GeSc2SeTe2S in No. 44
functional: PBEsol
S–neighbour distance averaged over the 4 closest atoms: 2.719 Å

ThCu2 in No. 191, Co at the Cu position (CoCu), x_Co = 4.17%
functional: PBEsol
electronic density of states near the Fermi level (within about 0.4 eV): 0.724 states/eV per atom

wurtzite CdS in P63mc, neutral Cd vacancy, 36-atom cell
functional: PBE
remark: doubtful: the moment doesn't fit the electron count, so bands are partly filled on this k-mesh
calculated largest E_g near the Fermi energy: 1.167 eV
calculated energy gap between occupied and unoccupied states: 0.000 eV
lab value: undoped CdS (P63mc): band gap = 2.4 eV (bulk)

ordered Cs0.5K0.5Br0.5I0.5 in No. 25, neutral K vacancy defect (VK), (100) biaxial strain ε = +1% (indexed on the ordered crystal's axes), 32 atoms per cell, elemental reference states
functional: PET-OMat-S (machine-learned potential)
formation enthalpy: 2.50 eV

2H-SnS2 in P-3m1, sheet, 2 layers
functional: PBE+D3(BJ)
cleavage energy E_cl: 0.33 J/m^2

NiCu3Al4 in No. 47, neutral Cu vacancy defect (VCu) (14-fold site), vs. pure elements, 32 atoms/cell
functional: PET-MAD-S 1.6 (machine-learned potential)
formation enthalpy: 0.18 eV

ZnSnPAs in R3m
functional: PBE
unit-cell parameter a: 4.138 Å
lattice constant c: 20.07 Å

TaWCN in Pmm2, neutral W vacancy, 32-atom cell
functional: PBE
average outward relaxation of the first-neighbor shell around the defect: 0.117 Å
maximum displacement of a host atom from its unrelaxed position: 0.141 Å